Calculated properties

Task: estimate the a mean-field microkinetic model on r²SCAN+rVV10//rev-vdW-DF2 (worse than guessing on published processes) result for thermal ALD of TiSi2 on Si-terminated C54 TiSi2(111) using TiI4 followed by SiH3N(CH3)2 (doses: 10 Pa for 2 s then 100 Pa for 10 s, with 5 s purges) (remark: this model missed its lab check; some by-products' volatility is assumed; saturation is unsure, as dense layers rebuild the surface; no growth of TiSi2, with solid SiC favoured; that may be false, as this functional puts deposition too far uphill).
Answer: net Si growth per cycle (200 °C) 0.00 atoms/nm² and net Ti growth per cycle (200 °C) 0.00 atoms/nm²